{"formula": "ordered Mg0.5Zn0.5O", "sg": "Pmc2_1", "case": "Ta atom occupying a Zn lattice site, ordered phase of the alloy", "xc": "r²SCAN", "shortest Ta–O separation, defect charge +3 [angstrom]": 1.87, "Δr(Ta) from the lattice site, q = +3 [angstrom]": 0.25, "shortest Ta–O separation, defect charge +1 [angstrom]": 1.87, "Δr(Ta) from the lattice site, q = +1 [angstrom]": 0.17}
{"formula": "rhombohedral LaAlO3", "sg": "R-3c", "case": "Ta on La's site", "xc": "DD-RSH-CAM", "shortest Ta–O separation, defect charge -1 [angstrom]": 2.11, "Δr(Ta) from the lattice site, q = -1 [angstrom]": 0.91}